When an ordered alloy with Si on 1 of 16 Ru sites in Ru (space group P63/mmc) (neutral Ru15Si cell of symmetry P-6m2, in tension along [0001], other stresses relaxed) is calculated with RPBE, the σ_true at 11.3% tensile strain is 32.4 GPa, the σ_true at 12.5% tensile strain is 31.8 GPa and the σ_true at 15% tensile strain is 30.7 GPa.

We ran PBEsol on an ordered alloy with C on 1 of 16 Ge sites in Ge (space group Fd-3m) (neutral Ge15C cell of symmetry F-43m, in tension along [111], other stresses relaxed) and found that its σ_true at 12.5% tensile strain is 10.9 GPa, its σ_true at 13.8% tensile strain is 10.8 GPa, its σ_true at 15% tensile strain is 11.0 GPa, its σ_true at 17.5% tensile strain is 11.0 GPa, its σ_true at 20% tensile strain is 11.0 GPa and its σ_true at 21.2% tensile strain is 10.9 GPa.

When AlAs (space group F-43m) (under a constant hydrostatic pressure of 8 GPa, in tension along [100], other stresses relaxed, stress and strain counted from the hydrostatic state) is calculated with RPBE, the σ_true at 15% tensile strain is 14.5 GPa, the σ_true at 17.5% tensile strain is 17.3 GPa and the σ_true at 20% tensile strain is 19.9 GPa.

When niobium trialuminide (space group I4/mmm) (D022 structure, in tension along [111], other stresses relaxed) is calculated with PBEsol (remark: past the first instability in r2SCAN), the σ_true at 30% tensile strain is 21.6 GPa.